Computed values

Calculations on Mg$_6$Ir$_2$Au (space group P-3m1) with HSE06 yield a theoretical band gap of 0.00 eV. Calculations on Y4AsBi2Sb (space group Cmmm) with rev-vdW-DF2 yield a theoretical band gap of 0.00 eV. With HSE06, we obtain for Rb$_2$N$_3$I (space group P4/mbm) a theoretical band gap of 5.12 eV. With AM05, we obtain for CaGeIn$_4$O$_8$ (space group R3m) a theoretical band gap of 1.02 eV. Calculations on MgY$_2$Te$_4$ (space group R-3m) (on the lattice of MgBi2Te4) with HSE06+D3 yield a theoretical band gap of 1.74 eV. Calculations on Al$_2$NP (space group R3m) with PBE0 yield a theoretical band gap of 1.08 eV. Calculations on MgCdZnTe2Se (space group C2) with PBEsol+D3(BJ) yield a theoretical band gap of 1.49 eV. With r2SCAN-L, we obtain for InAl$_5$N$_6$ (space group P31m) a theoretical band gap of 3.32 eV. Calculations on MnNi$_2$ (space group Fd-3m) with HSE06 (remark: not the ground state) yield a theoretical band gap of 0.00 eV. With HSE06, we obtain for ordered BeS$_{0.2}$Se$_{0.8}$ (space group R3m) a theoretical band gap of 3.45 eV. With SCAN+rVV10, we obtain for MgSiO3 post-perovskite (space group Cmcm) a theoretical band gap of 6.04 eV. When MgSiO3 (enstatite, Pbca) is measured, the band gap is 8.8 eV (300 K, normal-incidence specular reflectance). Calculations on Cd$_2$SnPbAs$_4$ (space group I-42m) with HSE06 yield a theoretical band gap of 0.00 eV. Calculations on TiRuFeGe (space group F-43m) (+3% uniaxial strain along [001], other dimensions held) with HISS yield a theoretical band gap of 1.66 eV. With DD-PBE0, we obtain for NaSrP (space group F-43m) a theoretical band gap of 2.47 eV. With HSE06, we obtain for ordered Mg$_{0.75}$Hg$_{0.25}$S (space group Cmmm) (+3.6% shear strain between [100] and [010]) a theoretical band gap of 1.14 eV. With vdW-DF, we obtain for LaAgNiZn (space group R3m) a theoretical band gap of 0.00 eV.